Calculated properties

4H-carborundum, $\mathrm{Rh_{i}}$ defect, 4H polytype, charge +1, spin 1, about C3v symmetry, nucleus: C with 4 Si at 1.88 to 1.90 Å, 5.0 Å from the atom with the most spin, mean of 6 alike
functional: PBEsol on HSE06 geometries
remark: the ground state is unsure
isotropic ¹³C hyperfine coupling constant: 4.13 MHz
b(¹³C) (where A∥ = a + 2b): 0.29 MHz
net spin within the atom's Voronoi cell: 0.006 electrons

diamond (carbon), $\mathrm{O_{C}}$–$\mathrm{O_{C}}$ complex, charge +1, spin 1/2, about Cs symmetry, nucleus: C with 4 C at 1.49 to 1.55 Å, 1.49 Å from the atom with the most spin
functional: PBEsol on HSE06 geometries
isotropic ¹³C hyperfine coupling constant: -15.6 MHz
b(¹³C) (where A∥ = a + 2b): 1.02 MHz
net spin within the atom's Voronoi cell: 0.001 electrons